Simulation summary

Task: estimate the HSE06 on r2SCAN geometries result for LiTaO3 [R3c] (LiNbO3 prototype, fully relaxed shear in the (01-12)[01-1-1] slip system) (remark: on a coarse k-mesh that may miss the band edges).
Answer: band-gap energy at the highest point of the r2SCAN stress–strain curve 4.94 eV

Task: estimate the HSE06 on r2SCAN geometries result for Ga2O3 [C2/m] (β-gallia-type structure, axes b < c < a, β = 104°, in tension along [10-1], other stresses relaxed) (remark: past the first instability in r2SCAN; on a coarse k-mesh that may miss the band edges).
Answer: band-gap energy at the highest point of the r2SCAN stress–strain curve 3.56 eV

Q: What does HSE06 on r2SCAN geometries give for Si3N4 [P63/m] (β-Si3N4-type structure, in biaxial tension in (11-20), equal strains in the plane, free along its normal) (remark: past the first instability in r2SCAN; on a coarse k-mesh that may miss the band edges)?
A: The band-gap energy at the highest point of the r2SCAN stress–strain curve is 1.60 eV.

Task: estimate the HSE06 on r2SCAN geometries result for HfO2 [P21/c] (baddeleyite structure, axes a < b < c, β = 100°, in biaxial tension in (010), equal strains in the plane, free along its normal) (remark: past the first instability in r2SCAN; on a coarse k-mesh that may miss the band edges).
Answer: band-gap energy at the highest point of the r2SCAN stress–strain curve 6.01 eV

Q: What does r2SCAN meta-GGA give for C [Fd-3m] (uniaxial strain εzz, z ⊥ (110), εxx = εyy = εxy = 0) (remark: on a k-mesh that may miss the band edges; past the first instability in r2SCAN)?
A: The theoretical bandgap under a tensile strain of 21% is 0.45 eV, the theoretical bandgap under a tensile strain of 24% is 0.00 eV, the theoretical bandgap under a tensile strain of 27% is 0.00 eV and the theoretical bandgap under a tensile strain of 30% is 0.00 eV.

Q: What does HSE06 on r2SCAN geometries give for Si [Fd-3m] (isotropic in-plane tensile strain, (111) orientation, out-of-plane lattice spacing optimized) (remark: on a coarse k-mesh that may miss the band edges)?
A: The band-gap energy at the highest point of the r2SCAN stress–strain curve is 0.00 eV.

Q: What does HSE06 on r2SCAN geometries give for an ordered alloy with zinc at a site fraction x = 1/8 on the aluminum sublattice of AlN [P6_3mc] (wurtzite phase, neutral Al7ZnN8 cell with P3m1 symmetry, sheared on the (10-10) plane in the [-12-10] direction, all other stresses relaxed to zero) (remark: on a coarse k-mesh that may miss the band edges)?
A: The band gap at the r2SCAN peak stress (highest occupied to lowest unoccupied level, zero if the solute adds carriers) is 0.00 eV.

Task: estimate the HSE06 on r2SCAN geometries result for an ordered alloy with lead at a site fraction x = 1/16 on the germanium sublattice of Ge [Fd-3m] (charge-neutral Ge15Pb cell with F-43m symmetry, under [111] uniaxial tensile stress, remaining stresses zero) (remark: on a coarse k-mesh that may miss the band edges).
Answer: band gap at the r2SCAN peak stress (highest occupied to lowest unoccupied level, zero if the solute adds carriers) 0.00 eV

Task: estimate the r2SCAN meta-GGA result for cleavage on the (11-20) plane of LiNbO3 [R3c] (LiNbO3-type structure, a corrugated cut whose sides interlock by 0.73 Å, with O outermost on both sides) (remark: this cut was chosen for its relaxed work, and a flat one may break fewer bonds; on a k-mesh that may miss the band edges).
Answer: theoretical Eg (rigid opening δ = 0.15 Å) 3.92 eV, theoretical Eg (rigid opening δ = 0.3 Å) 3.57 eV, theoretical Eg (rigid opening δ = 0.45 Å) 3.23 eV, theoretical Eg (rigid opening δ = 0.6 Å) 2.94 eV, theoretical Eg (rigid opening δ = 0.8 Å) 2.70 eV and theoretical Eg (rigid opening δ = 1.05 Å) 2.55 eV

Q: What does HSE06 on r2SCAN geometries give for GaAs [F-43m] (under a constant hydrostatic pressure of 4 GPa, in tension along [111], other stresses relaxed, stress and strain counted from the hydrostatic state) (remark: on a coarse k-mesh that may miss the band edges)?
A: The band-gap energy at the highest point of the r2SCAN stress–strain curve is 0.00 eV.

Q: What does r2SCAN meta-GGA give for (110) cleavage of MgF2 [P4_2/mnm] (tetragonal rutile structure, split between adjacent fluorine planes spaced 0.69 Å apart) (remark: on a k-mesh that may miss the band edges)?
A: The theoretical Eg (rigid opening δ = 0.15 Å) is 8.04 eV, the theoretical Eg (rigid opening δ = 0.3 Å) is 7.94 eV, the theoretical Eg (rigid opening δ = 0.4 Å) is 7.84 eV, the theoretical Eg (rigid opening δ = 0.45 Å) is 7.76 eV, the theoretical Eg (rigid opening δ = 0.6 Å) is 7.49 eV and the theoretical Eg (rigid opening δ = 0.8 Å) is 7.16 eV.

Task: estimate the r2SCAN+rVV10 result for MoS2 [P6_3/mmc] (2H polytype, [2-1-10] uniaxial tension, all other stress components zero) (remark: the structure may change to another form before the highest stress; on a k-mesh that may miss the band edges).
Answer: theoretical bandgap under a tensile strain of 15.3% 0.16 eV, theoretical bandgap under a tensile strain of 15.6% 0.00 eV, theoretical bandgap under a tensile strain of 15.9% 0.00 eV, theoretical bandgap under a tensile strain of 16.2% 0.00 eV, theoretical bandgap under a tensile strain of 16.9% 0.00 eV and theoretical bandgap under a tensile strain of 17.5% 0.00 eV

Task: estimate the r2SCAN meta-GGA result for MgO [Fm-3m] (pure shear stress on the (110) plane in the [1-10] direction) (remark: on a k-mesh that may miss the band edges).
Answer: theoretical energy gap Eg at a shearing strain of 0% 5.73 eV, theoretical energy gap Eg at a shearing strain of 1.4% 5.71 eV, theoretical energy gap Eg at a shearing strain of 3.5% 5.67 eV, theoretical energy gap Eg at a shearing strain of 7% 5.56 eV, theoretical energy gap Eg at a shearing strain of 10.5% 5.40 eV and theoretical energy gap Eg at a shearing strain of 14% 5.23 eV

Q: What does HSE06 on r2SCAN geometries give for SiO2 [P3121] (α-quartz structure, in compression along [0001], other stresses relaxed) (remark: past the first instability in r2SCAN; on a coarse k-mesh that may miss the band edges)?
A: The band-gap energy at the highest point of the r2SCAN stress–strain curve is 7.02 eV.

Task: estimate the r2SCAN meta-GGA result for CaF2 [Fm-3m] (C1 fluorite lattice, fully relaxed shear along [110] on the (001) plane) (remark: past the first instability in r2SCAN; on a coarse k-mesh that may miss the band edges).
Answer: band-gap energy at the highest point of the r2SCAN stress–strain curve 7.91 eV

Task: estimate the HSE06 hybrid DFT result for the Σ17 (410)[001] symmetric tilt grain boundary in rutile TiO2 (remark: from thin grains and few k-points, so it can be tenths of an eV off; the two grains' band edges are offset, which narrows the gap; may depend on the cell's size).
Answer: theoretical band gap 2.86 eV, highest filled level measured from the bulk valence band maximum -0.16 eV and E_LUL − E_CBM,bulk 0.05 eV

Task: estimate the HSE06 hybrid DFT result for free-standing monolayer h-BN (remark: the conduction band edge is a weakly bound state).
Answer: theoretical band gap 5.67 eV

Q: What does HSE06 hybrid DFT give for free-standing monolayer WSe2 (2H) under 2% biaxial compression?
A: The theoretical band gap is 2.15 eV.

Q: What does HSE06 hybrid DFT give for the Σ3 (0001) twin boundary in corundum Al2O3 (remark: from thin grains and few k-points, so it can be tenths of an eV off)?
A: The theoretical band gap is 7.95 eV, the highest filled level measured from the bulk valence band maximum is 0.11 eV and the E_LUL − E_CBM,bulk is -0.10 eV.

Q: What does r2SCAN meta-GGA give for BaTiO3 [P4mm] (tetragonal perovskite structure, in tension along [100], other stresses relaxed) (remark: in r2SCAN the structure is unstable, or nearly so, even before it's strained; on a k-mesh that may miss the band edges)?
A: The theoretical bandgap under a tensile strain of 27.5% is 1.64 eV, the theoretical bandgap under a tensile strain of 30% is 1.60 eV and the theoretical bandgap under a tensile strain of 32.5% is 1.57 eV.

Q: What does dielectric-dependent range-separated hybrid r2SCAN give for free-standing monolayer WS2 (2H) under 2% biaxial compression?
A: The theoretical band gap is 3.12 eV.

Q: What does HSE06 on r2SCAN geometries give for an ordered alloy with scandium at a site fraction x = 1/6 on the gallium sublattice of GaN [P6_3mc] (hexagonal wurtzite, P31m-symmetric Ga5ScN6 cell with no net charge, stretched along [0001], free of lateral and shear stress) (remark: on a coarse k-mesh that may miss the band edges)?
A: The band gap at the r2SCAN peak stress (highest occupied to lowest unoccupied level, zero if the solute adds carriers) is 2.27 eV.

Task: estimate the r2SCAN meta-GGA result for SiC [P6_3mc] (4H phase, sheared along [0001] on (10-10), remaining stresses zero) (remark: on a k-mesh that may miss the band edges).
Answer: theoretical energy gap Eg at a shearing strain of 17.5% 1.04 eV, theoretical energy gap Eg at a shearing strain of 21% 0.67 eV, theoretical energy gap Eg at a shearing strain of 24.5% 0.33 eV, theoretical energy gap Eg at a shearing strain of 28% 0.00 eV and theoretical energy gap Eg at a shearing strain of 29.8% 0.00 eV

Q: What does r2SCAN meta-GGA give for (110) cleavage of InP [F-43m] (indium and phosphorus in the top layer of each fracture surface, split between planes spaced 2.09 Å apart) (remark: on a k-mesh that may miss the band edges)?
A: The theoretical Eg (rigid opening δ = 1.05 Å) is 0.66 eV, the theoretical Eg (rigid opening δ = 1.4 Å) is 0.56 eV, the theoretical Eg (rigid opening δ = 1.9 Å) is 0.48 eV, the theoretical Eg (rigid opening δ = 2.6 Å) is 0.46 eV and the theoretical Eg (rigid opening δ = 3.6 Å) is 0.50 eV.